Formula; Symmetry; Functional; Electron effective mass m* [m_e]
Nd3CuGeS7; P6_3, no. 173; r2SCAN; 0.82
K2B4O5(OH)4·H2O; P-1; r2SCAN; 0.62
La3AuSnS7; P6_3, no. 173; r2SCAN; 1.30
PbLu2F8; C2/m, no. 12; r2SCAN; 1.10